Calculated properties

| crystal | symmetry | system | theory | HSE06 migration barrier of interstitial H along the lowest-energy path [eV] |
|---|---|---|---|---|
| ordered In0.5GaAl0.5O3 | P21/m | ion: H, by: interstitial, directions: 1 | a search for hops corrected in HSE06 (with a learned potential, which alone relaxed some or all structures) | 0.23 |
| gadolinium titanate pyrochlore | - | - | HSE06 (on a learned potential's structures, which DFT didn't relax again where its forces were small, with any size correction from that potential's own relaxations, and in HSE06's lattice) | 0.5 |
| rhombohedral divanadium trioxide | - | - | HSE06 (on a learned potential's structures, which DFT didn't relax again where its forces were small, with any size correction from that potential's own relaxations, and in HSE06's lattice) | 0.64 |
| Ba5MgSc2Mo2O15 | R-3m | ion: H, by: interstitial, directions: 1 | HSE06 (on a learned potential's structures, which DFT didn't relax again where its forces were small, with any size correction from that potential's own relaxations, and in HSE06's lattice) | 0.23 |
| langasite-type La3Ga5HfO14 | - | ion: H, by: interstitial, directions: 1 | a search for hops corrected in HSE06 (with a learned potential, which alone relaxed some or all structures) | 0.66 |
| BaTbMgFeO5 | P4mm | ion: H, by: interstitial, directions: 1 | HSE06 (on a learned potential's structures, which DFT didn't relax again where its forces were small, with any size correction from that potential's own relaxations, and in HSE06's lattice) | 0.24 |
| α-quartz GeO2 | P3221 | ion: H, by: interstitial, directions: 1 | a search for hops corrected in HSE06 (with a learned potential, which alone relaxed some or all structures) | 0.29 |